Simulation summary

crystal, symmetry, method, cell volume per atom [Å³ per atom]
Sc4RhPd2Zn, R-3m, r²SCAN, 17.7
CaHgSn, "P63mc, hexagonal", r²SCAN, 26.3
Cu2CoF6, "Cc, monoclinic", r²SCAN+U, 11.8
Nb9Te8, P1, r²SCAN, 24.3
CsRbTcF6, "P-31c, trigonal", r²SCAN, 22.0
V3AuN, "Cmmm, orthorhombic", r²SCAN, 12.7
C2H18MnN2O12S2, P-1, r²SCAN+U+rVV10, 8.5
Rh5SnGe, "P4/mmm, tetragonal", r²SCAN, 15.3
Zn4GaAl4, I4/mmm, r²SCAN, 15.5
LiZrPdGa, F-43m, r²SCAN, 15.6
LiAgZrSe3, "P21/m, monoclinic", r²SCAN, 23.1
Ni2HTeO6, "P1, triclinic", r²SCAN+U, 10.4